Calculated properties

r2SCAN predicts that an ultrathin sheet of GeS has a hole mass (harmonic mean over directions) of 0.635 m_e.